Calculated properties

Calculations on a C atom (in C5H5; bonded to H and 2 C; C-C 1.36 to 1.47 Å; one of 2 alike) of the adsorbed product of the step MgCp2 → Mg(C5H5)* + C5H5* on clean (100) surface of silicon with p(2×2) ordering of buckled dimers (surface coverage 0.85 nm⁻²) with r2SCAN+rVV10 (remark: the product may have lower forms) yield an interatomic distance between bonded C and H atoms of 1.08 angstrom and a height above the topmost non-hydrogen atom of the adsorbate-free surface of 1.1 angstrom.

With r2SCAN+rVV10, we obtain for a C atom (bonded to H, O and 2 C) of intact adsorbed iPrOH on pristine monoclinic HfO₂(001) (surface coverage 0.95 nm⁻²) (remark: the surface is metastable, as it has a lower form; at best metastable, as a reacted form is lower; a bond of the surface opens) an interatomic distance between bonded C and H atoms of 1.09 angstrom, an interatomic distance between bonded C and O atoms of 1.48 angstrom, an interatomic distance between bonded C atoms of 1.51 angstrom and a height above the topmost non-hydrogen atom of the adsorbate-free surface of 2.0 angstrom.

Calculations on a C atom (bonded to H and 2 C, and to Ta of the surface; C-C 1.45 to 1.46 Å, C-surface Ta 2.36 Å; one of 2 alike) of intact adsorbed CoCp2 on clean (100) facet of the cubic polymorph of TaN (distorted structure) (surface coverage 0.65 nm⁻²) with r2SCAN+rVV10 (remark: the thin slab distorts; the surface is metastable, as it has a lower form; partly dissociated, with a bond stretched by over 18%) yield an interatomic distance between bonded C and H atoms of 1.09 angstrom and a height above the topmost non-hydrogen atom of the adsorbate-free surface of 1.7 angstrom.

With r2SCAN+rVV10, we obtain for a C atom (in a molecule with no bond to the surface; bonded to 3 H and C; one of 4 alike) of intact adsorbed SiH2(NEt2)2 on (0001)-oriented α-Al₂O₃ with its surface hydroxylated to 15.3 bridging OH per nm² (surface coverage 0.73 nm⁻²) an interatomic distance between bonded C and H atoms of 1.09 angstrom, an interatomic distance between bonded C atoms of 1.53 angstrom and a height above the topmost non-hydrogen atom of the adsorbate-free surface of 3.2 angstrom.

Calculations on a C atom (bonded to 3 H and Al; one of 2 alike) of intact adsorbed AlMe2Cl on amorphous SiO2 with 4.1 F per nm² (coverage 0.69 per nm²) with r2SCAN+rVV10 (remark: one small patch, and a learned potential made the glass; the surface is metastable, as it has a lower form; at best metastable, as a reacted form is lower) yield an interatomic distance between bonded C and H atoms of 1.09 angstrom, an interatomic distance between bonded C and Al atoms of 1.94 angstrom and a height above the topmost non-hydrogen atom of the adsorbate-free surface of 1.9 angstrom.

Calculations on a C atom (in C7H9; bonded to H and 2 C, and to Ru of the surface; one of 4 alike) of the adsorbed product of the step Ru(EtCp)2 → Ru(EtCp)* + EtCp* on Ru(0001) (clean surface) (surface coverage 0.99 nm⁻²) with r2SCAN+rVV10 (remark: the product may have lower forms) yield an interatomic distance between bonded C and H atoms of 1.08 angstrom, a d_min(C–C) of 1.43 angstrom, a longest C–C bond of 1.47 angstrom, a C–Ru bond length to the surface of 2.21 angstrom and a height above the topmost non-hydrogen atom of the adsorbate-free surface of 2.2 angstrom.

With r2SCAN+rVV10, we obtain for a C atom (in C8H13Pt; bonded to H and 2 C; C-C 1.37 to 1.42 Å) of reacted Pt(MeCp)Me3 (split into C8H13Pt (on Ge and Si) and CH3 (on Si)) on bare Si0.5Ge0.5(100), with buckled dimers (p(2×2)) (coverage 0.82 per nm²) (remark: one random arrangement of the alloy; other products may be lower) an interatomic distance between bonded C and H atoms of 1.08 angstrom and a height above the topmost non-hydrogen atom of the adsorbate-free surface of 3.2 angstrom.

With r2SCAN+rVV10, we obtain for a C atom (in CH2O; bonded to 2 H and O, and to Pt of the surface) of the adsorbed product of the step OMe* → H2C=O* + H* (earlier: OMe is adsorbed alone) on Pt(111) (clean surface) (surface coverage 0.94 nm⁻²) (remark: the program warned about the relaxation's electronic state; the product may have lower forms) an interatomic distance between bonded C and H atoms of 1.09 angstrom, an interatomic distance between bonded C and O atoms of 1.38 angstrom, a C–Pt bond length to the surface of 2.06 angstrom and a height above the topmost non-hydrogen atom of the adsorbate-free surface of 1.9 angstrom.

Calculations on a C atom (in C4H12NSi; bonded to 3 H and C; one of 2 alike) of the adsorbed product of the step O-H* + SiH2(NEt2)2 → O-SiH2(NEt2)* + HNEt2 on OH-terminated bixbyite In₂O₃(111) with a bridging OH density of 3.4 nm⁻² (surface coverage 0.56 nm⁻²) with r2SCAN+rVV10 (remark: the product may have lower forms) yield an interatomic distance between bonded C and H atoms of 1.09 angstrom, an interatomic distance between bonded C atoms of 1.52 angstrom and a height above the topmost non-hydrogen atom of the adsorbate-free surface of 2.0 angstrom.